According to r2SCAN+rVV10, a lone H2S molecule on free-standing monolayer h-BN with a 10-atom double-hexagon pore, one H bonded to each of its 8 edge atoms (at the physisorption energy minimum on the upper face of the relaxed, face-asymmetric defect) has a minimum S(molecule)–B(membrane) separation of 3.78 Å, a l_max of the S-H bonds in the molecule of 1.343 Å, a maximum atomic displacement Δr_max within the membrane of 0.59 Å and a net magnetic moment of 0.00 μ_B.